compound & case & functional & remark & log10(θ) at adsorption-desorption equilibrium for the intact molecule, 250 °C, reactions ignored \\
\hline
bare (111) face of copper & HfCl4 adsorbed on a full inhibitor layer of trichloro(propyl)silane (bound by Si(nPr)Cl3 → SiC3H7Cl2* + Cl*; 2.0 per nm²), 1.48 nm² supercell, gas pressure 10 Pa & transition-state theory on rev-vdW-DF2//r2SCAN+rVV10 & not checked against measurements; the adsorbed precursor has a lower state, perhaps behind a barrier; with estimated vibrations & -9.6 \\
amorphous Al2O3 with 7.2 OH per nm² & Mo(CO)6 adsorbed on a full inhibitor layer of iodoethane (bound by EtI + H* → C2H5* + HI; 4.5 per nm²), less one molecule per cell,, 1.11 nm² cell, gas at 10 Pa & transition-state theory on r2SCAN+rVV10 & not checked against measurements; one patch of a glass that a learned potential made; the slab has a lower form; with estimated vibrations & -7.7 \\